Calculated properties

* GaSnBi₂ (Fm3̄m, No. 225): DFT-LDA lowest Γ-point phonon frequency excluding acoustic modes (imaginary reported as negative) 65.10 cm-1
* Ir₄Al₅ (P1̄, No. 2): DFT-LDA (remark: doubtful: it includes the strain energy of another functional's geometry) formation energy from the elements -0.62 eV/atom
* Sc3Ag3Te2Se4 (C2/m): DFT (PBEsol) (remark: doubtful: the gap is so narrow that the bands may be inverted) directionally averaged hole effective mass (harmonic mean) 0.219 mₑ
* Sc₄SeS₄ (C2/m, No. 12): r2SCAN meta-GGA cell parameter a 12.45 Å, length of lattice vector b 3.716 Å, c lattice constant 9.177 Å, ρ 3.502 g/cm3, nearest-neighbor distance averaged over all atoms 2.562 Å, conventional-cell β 120.2 degrees
* Hf2SnSe6 (C2/m): rev-vdW-DF2 calculated smallest valence-to-conduction band gap at the same k-point 0.635 eV
* wolframite-type ScTaO₄: DFT (PBEsol) volume per atom 11.6 Å3/atom
* MnNi10 (C2/m), +3.6% uniaxial strain along [010]: DFT (PBEsol) cell parameter a 12.40 Å, length of lattice vector b 3.605 Å, c lattice constant 5.434 Å, ρ 9.097 g/cm3, nearest-neighbor distance averaged over all atoms 2.418 Å, shortest Mn nearest-neighbour distance 2.433 Å
* Ba₂ZnF₆ (I4/mmm, No. 139), (110) in-plane biaxial strain of -2%: PET-OMAD-S+D3(BJ) (machine-learned potential) energy difference ΔE with respect to the unstrained lattice 3.366 meV/atom, average of the two in-plane principal stresses (tension taken as positive) -1.877 GPa
* Ge3AsO4F3 (R3), at 8 GPa: r2SCAN meta-GGA cell parameter a 10.68 Å, c lattice constant 4.398 Å, ρ 4.743 g/cm3, nearest-neighbor distance averaged over all atoms 1.796 Å, shortest As nearest-neighbour distance 1.683 Å, largest As–ligand distance in the first coordination shell 1.688 Å
* Ga₃B₃As₄Sb₂ (P3m1, No. 156): SevenNet-l3i5 (machine-learned potential) formation energy from the elements 0.10 eV/atom
* Sn₂PtS₄Se₂ (C2/m, No. 12): r²SCAN+rVV10 (remark: doubtful: it includes the strain energy of another functional's geometry) formation energy from the elements -0.54 eV/atom
* Fe₁₄CoCd (Cmmm, No. 65): mBEEF calculated VBM–CBM gap 0.00 eV